Computed values

Formula	Case	Theory	Remark	Initial-state part of BE(Zr 3d5/2) − BE(3d5/2 of Zr bonded to 4 Cl in ZrCl₄ gas) [eV]
Ge(100)-(2×1), with one OH and one H on each dimer, and every OH on the same side of the row	Zr atom (in Cl3Zr; bonded to 3 Cl, and to 2 O of the surface) of the adsorbed product of the step O-H* + ZrCl4 → O-ZrCl3* + HCl, coverage 0.78 per nm²	r2SCAN ΔSCF on r2SCAN+rVV10 geometries	not checked against measurements; the product may have lower forms; less sure for a transition metal in a compound	-1.24